First-principles data

Within HSE06 ΔSCF on r2SCAN+rVV10 geometries, a C atom (in C5H2F6O2; bonded to O and 2 C) of reacted hexafluoroacetylacetone (enol) (inserted into a surface Si-Si bond) on F-terminated Si(100)-(2×1) (one F per dimer atom) (coverage 0.85 per nm²) (remark: not checked against measurements; other products may be lower) is found to have a core-level C 1s binding-energy shift (relative to C bonded to O and 2 C in gaseous Hhfac, 1.23, 1.43 and 1.54 Å from its heavy neighbours) of -2.08 eV. A C atom (bonded to H and 2 C, and to Ge of the surface) of intact adsorbed RuCp2 on bare Si0.5Ge0.5(100), with buckled dimers (p(2×2)) (coverage 0.82 per nm²) was studied in HSE06 ΔSCF on r2SCAN+rVV10 geometries (remark: its lab check passed, but had no case like this; one random arrangement of the alloy; partly dissociated, with a bond stretched by over 18%), where its core-level C 1s binding energy (from the vacuum level of the adsorbate-free surface, calibrated to one measured line) equals 289.28 eV. An O atom (bonded to 2 Ga and 1 Zn; 3.79 Å from the defect) at an O vacancy (charge +2; the missing O was bonded to 2 In, 1 Ga and 1 Zn; nearest metals Ga at 2.1 Å, In at 2.3 Å, Zn at 2.6 Å, In at 3.1 Å and Zn at 3.3 Å) in amorphous In-Ga-Zn oxide (In:Ga:Zn = 1:2:1) was studied in HSE06 on r2SCAN geometries (remark: such values missed their lab check; a learned potential made the glass), where its quadrupole coupling C_Q of ¹⁷O equals 5.11 MHz. substitutional O on an As site near the Al2O3/In0.5Ga0.5As(001) interface with As-terminated In0.5Ga0.5As (9.4 Å into the In0.5Ga0.5As from interface 2, the lower As-terminated (001) face of In0.5Ga0.5As against Al2O3, at a site bonded to 2 Ga + 2 In) was studied in hybrid DFT (HSE06) (remark: one site in one model; one charge is only metastable; this method missed its lab check), where its transition level above valence band of amorphous Al2O3 (+1/-1) equals 4.31 eV, its transition level below conduction band of amorphous Al2O3 (+1/-1) equals 1.13 eV, its transition level above valence band of In0.5Ga0.5As (0/-1) equals 0.58 eV, its transition level below conduction band of In0.5Ga0.5As (0/-1) equals -0.06 eV, its transition level above valence band of amorphous Al2O3 (0/-1) equals 4.17 eV and its transition level below conduction band of amorphous Al2O3 (0/-1) equals 1.27 eV. the anatase polymorph of TiO2 with 1 Sc and 1 P incorporated substitutionally at Ti sites for every 16 formula units (lowest arrangement found, stress-free, space group P1) was studied in r2SCAN+rVV10 (remark: not checked against measurements), where its mean bond length of Ti equals 1.937 Å, its shortest bond of Ti equals 1.776 Å, its effective coordination number of Ti equals 5.7, its largest displacement of Ti from its ideal site equals 0.17 Å, its mean bond length of Sc equals 2.046 Å and its shortest bond of Sc equals 1.975 Å. Within PBEsol on HSE06 geometries, a substitutional Mn impurity at the Ga site neighboring Li at an interstitial site in wurtzite gallium(III) nitride (charge +1, spin 2, about C1 symmetry, nucleus: Ga with 4 N at 1.93 to 1.99 Å, 3.06 Å from the atom with the most spin) is found to have a quadrupole coupling eQVzz/h of ⁶⁹Ga of 13.3 MHz and a net spin on the atom (in its Voronoi cell) of 0.010 electrons. Within TASK on r2SCAN geometries, bulk AlN (P63mc) in which arsenic occupies 2.78% of the nitrogen positions (impurity density 1.3×10²¹ cm⁻³) (periodic array of neutral dopants, at the undoped r2SCAN lattice, no spin-orbit coupling) (remark: not checked against measurements) is found to have a band velocity relative to the undoped band's (corrected for the array's band folding, conduction band, at the level that one electron per dopant would reach) of 0.93, a spectral weight kept by the unfolded band (conduction band, at the level that one electron per dopant would reach) of 69 %, a share of the band on As (conduction band, at the level that one electron per dopant would reach) of 1.2 % and a share of the band on the replaced atom before doping (conduction band, at the level that one electron per dopant would reach) of 1.0 %. Within HSE06-D3(BJ)//r2SCAN+rVV10, the reaction SiH2(NEt2)2 → SiH2(NEt2)* + NEt2* (dissociative adsorption) on bare Ge(100), with buckled dimers (p(2×2)) (1.28 nm² cell) (remark: not checked against measurements) is found to have an adsorption energy before reaction (negative if bound) of -1.57 eV, a reaction energy (from the separated reactants to the product) of -1.44 eV and a reaction energy (from the separated reactants to the product, at the best site found) of -1.72 eV. Within optB86b-vdW on r2SCAN geometries, a substitutional Na impurity at the Nb site in tetragonal niobium nitride Nb4N3 (I4/mmm) (the lowest of the inequivalent sites) (remark: not checked against measurements) is found to have a solution energy (against bulk Na and bulk Nb) of 1.58 eV. Within DFT-PBEsol, the band of the bend of SiH bonded to three Ir (the higher in wavenumber of 2 such; one mode per cell) at the reacting site after the step SiH3* → SiH2* + H* (earlier: SiH4 dissociates at its bond to H) on bare Ir(111) (1.0 nm² cell) (remark: not checked against measurements; one H had left the Si atom beforehand, which the equation doesn't show; the product may have lower forms) is found to have an infrared intensity (per cell, field normal to the surface) of 2.0 km/mol. Within r2SCAN+rVV10, the etch step (*C)3Si(OH) + H2O(g) → (*C)2Si(OH)2 + *CH (H2O breaking the Si-C back bond) on 4H-SiC(0001) with a monolayer of H (one on each outermost Si atom) (0.98 nm² cell) (remark: on the hexagonally stacked one of this polytype's two terraces) is found to have a highest occupied level of the slab (before the step, relative to vacuum) of -6.02 eV, a lowest unoccupied level of the slab (before the step, relative to vacuum) of -3.20 eV and a change in the cell's outward dipole (at the transition state, from the surface before the step) of 0.26 e Å. A gain peak (mostly the scissor of CH2 bonded to C and two Ru) in the infrared difference spectrum (after less before, reacting groups only, field normal to the surface, 20 cm-1 line width) of the step Et* → CH2=CH2* + H* (earlier: Et is adsorbed alone) on adsorbate-free Ru(0001) (1.0 nm² cell) was studied in r2SCAN+rVV10 (remark: not checked against measurements; the product may have lower forms), where its infrared intensity gained (per cell, as that of one line of the same height) equals 2.2 km/mol.